BaCuGe3, (100)-cut slab, film thickness ~9 Å, plane indexed on the ordered lattice, Pt replacing the outermost Cu atoms / HSE12+SOC (remark: doubtful: this k-mesh is coarse for a metal) / work function 3.91 eV
alpha-Y2NCl3, neutral Cl vacancy (V_Cl) (3-fold site), 24 atoms/cell / DFT-HSE06 / theoretical widest gap near the Fermi level 3.072 eV / theoretical gap between filled and empty levels 0.913 eV / net spin moment of the cell 1 μB / largest spin moment on one atom 0.072 μB
Ag2TeI6 (space group P-31m) / rVV10 / formation energy -0.50 eV/atom
Zn2AlTe4 (space group P-42m), Mn-for-Zn substitution (Mn_Zn), 1/8 substitution / DFT-r2SCAN / lattice constant c 5.762 Å / mean distance from the doped site to its 4 nearest neighbours 2.662 Å / change in volume per atom 0.814 %
MgHgZn3Te5 (space group Cm), neutral Zn vacancy (site 2 of 3), 30-atom cell, from the pure elements / DFT-PBEsol (remark: doubtful) / formation energy 2.26 eV
In3Se2 (space group R-3m) / TASK / density of states within about 0.4 eV of the Fermi level 0.229 states/eV per atom
Ca3Au2Zn2Sb4 (space group P-3m1), Mg-for-Ca substitution (Mg_Ca) (12-fold site), 1/9 substitution / DFT-PBEsol / substitution energy 2.13 eV
Ba3PdPt2Mn3Ga3 (space group Cm) / DFT-PBEsol / formation energy -0.34 eV/atom
Ga6Sn (space group P4/nbm), (101) facet, thickness t = 11.8 Å / DFT-PBEsol / work function 4.22 eV
TaNbGa (space group Fmm2) / PET-OMAD-S (machine-learned potential) / energy of mixing from Nb2Ga and Ta2Ga in the I4/mmm structure -3.956 meV/atom
W4Mn (space group I4/m) / SevenNet-0 (machine-learned potential) / lowest optical phonon at the zone centre (negative if imaginary) 105.0 cm⁻¹
Co4In4Sn2BiSb (space group Pm) / DFT-HSE06 (remark: doubtful: it includes the strain energy of another functional's geometry) / energy of mixing from Co2In2SnSb and Co2In2SnBi in the R3m structure 1.885 meV/atom
SrTe3 (space group P-421m) / DFT-r2SCAN / formation energy -0.93 eV/atom
PoHgSe2 (space group C2/m), 2D sheet, thickness of 3 layers / HSE06+D3 / cleavage energy 0.39 J/m2
MgZn2N2 (space group P-3m1), (10-11) facet, thickness t = 7.7 Å / HSEsol (remark: doubtful: it includes the strain energy of another functional's geometry) / surface energy 1.21 J/m2
TiPt3S3Te3Se2 (space group Cm) / HSE06+D3(BJ) / theoretical band gap 0.00 eV
tetragonal perovskite SrHfO3, W-for-Hf substitution (W_Hf), 1/6 substitution / optB88-vdW (remark: doubtful: the moment doesn't fit the electron count, so bands are partly filled on this k-mesh) / net spin moment of the cell 1.875 μB / largest spin moment on one atom 1.346 μB
Ca2AgAuAs2 (space group P-6m2), (11-20) facet, thickness t = 6.6 Å / DFT-HSE06 / theoretical band gap 0.65 eV
Ta2GaC (space group R3m) / DFT-r2SCAN / lattice constant a 3.090 Å / lattice constant c 20.57 Å
IrCo (space group P-6m2), (11-20) surface, 7.9 Å film / DFT (LDA) / work function 5.04 eV
PtPdTeSe3 (space group Pc), neutral Se vacancy (V_Se) (site 1 of 3), 24-atom supercell, elemental reference states / r²SCAN-L (remark: doubtful: it includes the strain energy of another functional's geometry) / formation energy 1.91 eV
BaNi3Zn2 (space group P6/mmm), neutral antisite Ni on the Zn sublattice (Ni_Zn), 36 atoms/cell / DFT-r2SCAN / density of states within about 0.4 eV of the Fermi level 0.561 states/eV per atom
CsCl-type PdIn, Hf-for-In substitution (Hf_In), 1/16 substitution / SevenNet-l3i5 (machine-learned potential) / substitution energy -0.78 eV
Nb6MoCr (space group I4/mmm), (100) surface, 4.5 Å film / DFT-PBEsol / work function 4.47 eV